BeHgS2 (I-42d, No. 122), neutral vacant S site | hybrid DFT (HSE06) | net magnetic moment of the vacancy supercell relative to the pristine supercell: 0.00 Bohr magnetons
InGdBa2Se5 (Cmc21, No. 36) | DFT (r2SCAN) | bulk modulus K: 37 GPa
Sn4Y5 (Cmce, No. 64) | DFT (r2SCAN) | magnetization M: 0.00 μB per atom
GaHg2AgSe4(001) (I-42m, No. 121) | RPBE (remark: relaxed again to a volume 10% larger than its try's) | DFT-RPBE adsorption energy E_ads of C: 5.14 eV
Au3Pd8(112) (C2/m, No. 12) | DFT (r2SCAN) | work function φ: 5.28 eV
Lu5Te7 (C2/m), (31-1) surface | DFT (r2SCAN) | work function φ: 3.40 eV
SbBF8 (P21/c, No. 14) | G₀W₀@r²SCAN | calculated G₀W₀ quasiparticle band gap: 10.03 eV
CaTiB2O6(10-14) (R-3, No. 148) | DFT (r2SCAN) | NH3 adsorption energy at a metal or metalloid cation site: -1.20 eV
Zn17W18TcN36 (Cm) | hybrid DFT (HSE06) | calculated band gap: 0.96 eV
Sn7Ge16TaO48 (C2, No. 5) | DFT (r2SCAN) | formation enthalpy: -1.80 eV/atom
Laves phase Ni3Ti2Si(20-21), non-spin-polarized | DFT (PBEsol) | surface formation energy: 2.54 J/m^2
Cs2NiO2 (I4/mmm) | r²SCAN+U | shear modulus μ: 10 GPa | elastic modulus (E): 27 GPa
HgCuAgSiSe4 (I-4, No. 82), interstitial F | the study of a defect (r²SCAN, against HSE06's band edges) | formation energy of the defect with the Fermi level at mid-gap, under growth conditions that favour it: 1.78 eV | energy to form the interstitial from its elemental reservoir at a mid-gap Fermi level: -2.29 eV
As3Te2Se (P-3m1), (0001) surface | r²SCAN+D4 | work function φ: 4.23 eV
AlGa2N3(100) (Cmc21, No. 36) | HSE06, as a correction to r²SCAN+rVV10 | ionization energy (HSE06): 6.68 eV | HSE06 electron affinity of the most stable surface: 2.63 eV
Pd2SmGe2 (I4/mmm, No. 139) | DFT (r2SCAN) (remark: 4f moments left out) | magnetization M: 0.00 μB per atom